Simulation summary

| compound | system | method | remark | initial-state In 1s core-level binding energy shift relative to the In average in the defect-free film [eV] | initial-state contribution to the In 1s binding energy shift, referenced to the same atom with no defect present [eV] |
|---|---|---|---|---|---|
| amorphous In-Ga-Zn-O (In:Ga:Zn = 2:1:1) | In atom (bonded to 5 O; 3.67 Å from the defect) at interstitial H (charge -1; as H on metal; nearest metals Zn at 1.5 Å, Ga at 2.1 Å, In at 2.6 Å, In at 3.2 Å and Ga at 3.5 Å) | r2SCAN | not checked against measurements; a learned potential made the glass; usually not the lowest form at this charge; without the cell's charged background, about 0.2 eV higher per unit of positive charge; with the core hole its sign may differ | 0.27 | 0.00 |